First-principles data

Task: estimate the r2SCAN ΔSCF on r2SCAN+rVV10 geometries result for a C atom (in C2H6AlO; bonded to 2 H, C and Al) of the adsorbed product of the step O-AlEt2* + H2O → O-AlEt(OH)* + C2H6 (earlier: AlEt3 monomer binds at O-H and loses Et as C2H6) on SiO2(101) (α-cristobalite, single SiOH: 4.9 nm⁻²) (surface coverage 0.61 nm⁻²) (remark: not checked against measurements; the product may have lower forms).
Answer: C 1s core-level shift vs. C bonded to 2 H, C and Al in gas-phase Al(C2H5)3 -0.30 eV, initial-state part of the C 1s shift (relative to C bonded to 2 H, C and Al in gaseous AlEt3) 0.12 eV and final-state (screening) part of the C 1s shift (relative to C bonded to 2 H, C and Al in gaseous AlEt3) -0.42 eV

Q: What does ωB97M-V//r2SCAN+rVV10 give for the etch step *Hf + *OH + HF(g) + NH3(g) → *Hf-F + H2O(g) + NH3(g) (HF turning OH into H2O, with NH3 as the proton's relay) on monoclinic HfO2(001) after amination, with 3.8 bridging NH2 and 3.8 bridging OH per nm² (cell area 1.06 nm²) (remark: not checked against measurements; the surface is metastable, as it has a lower form)?
A: The total co-adsorption energy of the two molecules in the initial state, negative for binding is -1.75 eV.

Task: estimate the HISS result for an O vacancy with added F near the interface of SiO2 on the polar faces of GaN (Ga-face (0001) GaN/a-SiO2 interface 1, 0.7 Å into the SiO2) (remark: one site in one model; the same calculation in HSE06 missed its lab check).
Answer: +1/0 CTL relative to the GaN VBM 3.40 eV

Task: estimate the rev-vdW-DF2 result for the reaction HCOOH* → COOH* + H* on Mo(110) precovered with 2.3 (Cp) per nm² (1.75 nm² cell) (remark: not checked against measurements).
Answer: reaction energy with each species adsorbed separately -0.60 eV

Task: estimate the r2SCAN+rVV10 result for one V adatom on unsupported monolayer graphene bearing a divacancy in the 555-777 configuration (at its adsorption site) (remark: this method missed its lab check).
Answer: perpendicular distance from the mid-plane of the sheet 1.52 Å

Q: What does HSE06-D3//r2SCAN+rVV10 give for SiMe3(OMe) adsorbed on Si(100)-(2×1), with one H on each dimer atom (coverage 0.85 per nm², intact) (remark: not checked against measurements)?
A: The adsorption energy (negative if bound) is -0.45 eV.

Q: What does scalar-relativistic r2SCAN give for an isolated neutral Na–Re atom pair (lowest-energy state found, ratio of the interatomic potential to the unscreened nuclear repulsion) (remark: not checked against measurements; lacks spin-orbit coupling, which matters here)?
A: The screening function at r = 1.5 Å is 0.00161, the screening function at r = 1.6 Å is 0.00121, the screening function at r = 1.8 Å is 0.000674, the screening function at r = 2 Å is 0.000336, the screening function at r = 2.2 Å is 0.000129 and the screening function at r = 2.4 Å is 5.45e-06.

Task: estimate the PW6B95-D3(BJ) on a saddle from the learned potential OrbMol-v2 result for the exchange reaction HfF4(g) + Al(C2H5)3(g) → Hf(C2H5)F3(g) + Al(C2H5)2F(g) (remark: not checked against measurements; DFT didn't confirm this saddle).
Answer: saddle-point electronic energy relative to the reactant asymptote on the singlet PES (step 1 of 2) -100.9 kJ/mol

Task: estimate the CCSD(T)//ωB97X-D3(BJ) result for the gas-phase dissociative electron attachment e⁻ + GaMe2(NH3) → GaMe(NH3) + CH3⁻ (remark: not checked against measurements).
Answer: thermochemical onset at 0 K 1.60 eV

Q: What does r2SCAN-D4//ωB97X-D3(BJ) give for the gas-phase dissociative ionization e⁻ + Ta(NEt)F3 → TaF3⁺ + NEt + 2 e⁻ (remark: not checked against measurements)?
A: The thermochemical onset at 0 K is 13.83 eV.

Task: estimate the DFT-PBEsol result for Si on N's site in wurtzite GaN [P63mc] (charge -1).
Answer: on-site spring constant k_min of silicon in the most compliant direction 21.8 eV/Å², intermediate principal value of the onsite force-constant tensor Φii of the silicon atom 21.8 eV/Å² and maximum principal value of the onsite force-constant tensor Φii of the silicon atom 22.5 eV/Å²

Q: What does DFT-r2SCAN give for ZB Al0.67Sc0.33N containing 50% gallium (cation basis) (no applied stress, one SQS realization with cell contents Ga24Sc16Al8N48)?
A: The unit-cell parameter a is 4.602 Å.

Q: What does rev-vdW-DF2//r2SCAN+rVV10 give for the reaction Mo(CO)6 → Mo(CO)5* + CO* (dissociative adsorption) on clean aluminum (111) surface (surface supercell of 1.10 nm²) (remark: not checked against measurements)?
A: The E_ads of the unreacted molecule (negative = bound) is -0.33 eV, the reaction energy with the separated reactants as the zero of energy, to the product is -0.58 eV and the E(product, best site found) − E(separated reactants) is -0.67 eV.

Task: estimate the B2GP-PLYP-D3(BJ)//ωB97X-D3(BJ) result for the gas-phase ion-pair formation e⁻ + BMe2(OAc) → BMe2⁺ + OAc⁻ + e⁻ (remark: not checked against measurements).
Answer: thermochemical onset at 0 K 8.44 eV

Q: What does DFT-HSE06 give for a Ga–Li defect pair (Ga_Zn–Li_Zn) in indium gallium zinc oxide [P2/m] (ordered cation arrangement, most stable geometry at each charge q) (remark: the supercell may bias an open shell's anisotropy; not checked against measurements)?
A: The change in formation energy per unit tensile biaxial strain in the (001) plane for charge state +1 with the Fermi level at the valence band maximum is 114 meV/% and the linear coefficient of E_f(ε) for uniaxial stress in the [100] direction, ε > 0 in tension, charge state +1, εF at the VBM is 22 meV/%.

Task: estimate the r2SCAN+rVV10 result for 1L-NbOCl2 in the NbOI2-type phase (at -2% strain along the halogen-bridged axis with the other axis held, uniform polarization reversal at fixed lattice, at the transition state) (remark: not checked against measurements).
Answer: shortest Nb–O interatomic distance for Nb with 6 neighbours 1.82 Å, longest Nb–O bond length (6-fold coordinated Nb) 2.05 Å, shortest Nb–Cl interatomic distance for Nb with 6 neighbours 2.44 Å and longest Nb–Cl bond length (6-fold coordinated Nb) 2.51 Å

Task: estimate the DFT (LDA) result for polar o-HfO2 with 9.38% of the cations replaced by Pb and 4.69% of the O sites left vacant as compensation (no applied stress, one SQS realization with cell contents Hf29Pb3O61).
Answer: average low-frequency dielectric constant at constant strain 23.2, εa at fixed strain (static, long axis) 21.1, constant-strain static dielectric constant, b-axis component 23.0 and static relative permittivity εr along the polar c-axis at constant strain 25.5

Task: estimate the r2SCAN ΔSCF on r2SCAN+rVV10 geometries result for a C atom (in C5O5W; bonded to O and W; one of 3 alike) of the adsorbed product of the step W(CO)6 → W(CO)5* + CO* on bare W(110) slab (surface coverage 0.88 nm⁻²) (remark: its lab check passed, but had no case like this; the product may have lower forms).
Answer: C 1s core-level binding energy relative to EF (calibrated against one experimental peak) 285.95 eV

Task: estimate the DD-r2SCAN result for a vacancy of O next to a vacancy of O in HfZrO4 [Pc] (an ordered alloy, in its lowest form at each charge) (remark: not checked against measurements).
Answer: relaxation volume of the defect with charge +2, electron chemical potential at the VBM -2.3 Å3, V_rel (q = +2, EF = CBM) 2.0 Å3, change in formation energy per unit tensile biaxial strain in the (001) plane for charge state +2 with the Fermi level at the valence band maximum 63 meV/% and linear coefficient of E_f(ε) for uniaxial stress in the [100] direction, ε > 0 in tension, charge state +2, εF at the VBM 12 meV/%

Task: estimate the CCSD(T)//ωB97X-D3(BJ) result for the I-loss channel forming SiI⁻ in DEA to gaseous SiI2 (remark: not checked against measurements).
Answer: thermochemical onset at 0 K 1.23 eV

Q: What does LAK on r2SCAN geometries give for an O atom (of a hydroxyl; neighbours Zn at 1.94 Å (which has 4 O), Zn at 2.03 Å (5 O), Zn at 2.07 Å (4 O); H at 1.020 Å; 1.02 Å from the defect) at interstitial H (charge +1; as a hydroxyl; nearest metals Zn at 2.2 Å, Zn at 2.4 Å, Zn at 2.4 Å, Ga at 2.6 Å and Zn at 2.8 Å) in amorphous multicomponent oxide with In, Ga and Zn cations in a mole ratio of 1:3:6 (remark: such values missed their lab check; a learned potential made the glass; includes a lasting rearrangement of the glass)?
A: The nuclear quadrupole coupling constant C_Q of ¹⁷O is -3.03 MHz and the asymmetry parameter η of the electric field gradient tensor is 0.39.

Q: What does r2SCAN ΔSCF on r2SCAN+rVV10 geometries give for a C atom (bonded to O and 2 C, and to O of the surface) of intact adsorbed acetylacetone (enol) on Ir(111)-(2×2) with 0.25 ML of O in fcc sites (surface coverage 0.98 nm⁻²) (remark: not checked against measurements; a bond of the surface opens)?
A: The core-level C 1s binding-energy shift (relative to C bonded to O and 2 C in gaseous Hacac, 1.31, 1.38 and 1.49 Å from its heavy neighbours, after adding the adsorbate-free surface's work function) is -0.52 eV, the initial-state part of the C 1s shift (relative to C bonded to O and 2 C in gaseous Hacac, 1.31, 1.38 and 1.49 Å from its heavy neighbours, after adding the adsorbate-free surface's work function) is 1.69 eV and the final-state (screening) part of the C 1s shift (relative to C bonded to O and 2 C in gaseous Hacac, 1.31, 1.38 and 1.49 Å from its heavy neighbours, after adding the adsorbate-free surface's work function) is -2.21 eV.

Task: estimate the r2SCAN-D4//PBE0-D3(BJ) result for the gas-phase reaction Pb(OEt)4 → Pb(OH)(OEt)3 + C2H4 (remark: not checked against measurements).
Answer: reaction enthalpy change, ΔH_rxn (298 K) 68.0 kJ/mol

Task: estimate the RPBE ΔSCF on r2SCAN+rVV10 geometries result for a C atom (bonded to 3 H and C) of intact adsorbed EtOH on bare Ru(0001) (coverage 0.99 per nm²) (remark: not checked against measurements).
Answer: core-level C 1s binding-energy shift (relative to C bonded to 3 H and C in gaseous EtOH, after adding the adsorbate-free surface's work function) -1.17 eV

Task: estimate the DFT-r2SCAN result for titanium(III) nitride [Fm-3m] (relaxed [111] tensile loading at a fixed hydrostatic pressure of 4 GPa, with the pressurized crystal as the stress and strain reference).
Answer: tensile stress (true) at 1% extension 4.67 GPa, tensile stress (true) at 2.5% extension 11.5 GPa, tensile stress (true) at 5% extension 22.6 GPa, tensile stress (true) at 7.5% extension 33.3 GPa, tensile stress (true) at 10% extension 43.7 GPa and tensile stress (true) at 12.5% extension 53.5 GPa

Q: What does CCSD(T)//ωB97X-D3(BJ) give for the gas-phase dissociation Si(O)H2 → SiH2 + O (remark: not checked against measurements)?
A: The bond dissociation energy at 0 K is 6.24 eV.

Task: estimate the DFT (LDA) result for Mg-doped wurtzite ZnO with Mg on 50% of cation sites (single-domain (0001) epitaxial film, +3% biaxial strain, alloy modeled by one Zn24Mg24O48 SQS) (remark: not checked against measurements).
Answer: piezoelectric tensor component e33 2.63 C m⁻², piezoelectric tensor component e31 -0.66 C m⁻², piezoelectric tensor component e15 -0.33 C m⁻² and thin-film piezoelectric stress constant e31,f (clamped) -4.18 C m⁻²

Q: What does HSE06 (relaxed in HSE06) give for a-In-Ga-Zn-O (In:Ga:Zn = 1:2:1) containing an O_i defect (peroxide dumbbell when relaxed at charge 0, O–Ga 1.91/2.11 Å at one end, O–Ga 1.95 Å and O–Zn 2.03 Å at the other) (remark: a learned potential made the glass; not checked against measurements, and a related check on crystals missed; the RPA puts such levels lower in energy; one site in one model; includes a lasting rearrangement of the glass)?
A: The (-2/0) thermodynamic transition level below the conduction band edge is 0.94 eV.

Task: estimate the r2SCAN+rVV10 result for adsorbed OH on clean Pnma NiSi(010), with b the shortest cell edge (molecular adsorption, coverage 0.89 nm⁻²) (remark: the thin slab distorts; the surface is metastable, as it has a lower form).
Answer: total Bader charge summed over the adsorbate atoms, net of nuclear charge -0.84 e, work function shift upon adsorption 0.07 eV and absolute value of the Hirshfeld magnetic moment on the adsorbate 0.00 μB

Q: What does DFT-PBEsol give for CaNiIn2 [Cmcm] (r2SCAN structure, axes a < c < b)?
A: The resistivity–mean free path product for transport along a, constant-λ approximation is 14.3 ×10⁻¹⁶ Ω m², the ρ₀λ product along b (constant mean free path approximation) is 20.4 ×10⁻¹⁶ Ω m², the c-axis ρ₀λ figure of merit in the constant-mean-free-path approximation is 11.2 ×10⁻¹⁶ Ω m² and the product of bulk resistivity and electron mean free path ρ0λ (constant λ, conductivity averaged over directions) is 14.4 ×10⁻¹⁶ Ω m².

Q: What does rev-vdW-DF2 on r2SCAN+rVV10 geometries give for the reaction Si-CH3 + H2 → Si-H + CH4 of one molecule with one Si-CH3 bond in organosilicate glass (SiCOH) with one methyl group to three Si (modelled as Si30C10O55H30) (at one 1.84 Å bond picked as typical, with the attacked Si bonded to 3 O and 1 C, and the leaving C to 3 H and 1 Si at angles of 111°, 111° and 111° to the bond) (remark: not checked against measurements; the glass is a bond-switching model)?
A: The encounter complex energy relative to the infinitely separated molecule and glass is -0.05 eV.

Task: estimate the DFT-r2SCAN result for interstitial Ru in zinc-blende GaAs [F-43m] (charge +2) (remark: such values missed their lab check, which had only other elements; one k-point can split like atoms by about 0.3 eV).
Answer: mean initial-state Ga 2p binding energy shift of 4 atoms at 2.6 Å from the defect centre, relative to the pristine crystal 0.62 eV and mean initial-state Ga 2p binding energy shift of 5 atoms at 4.7 Å from the defect centre, relative to the pristine crystal 0.48 eV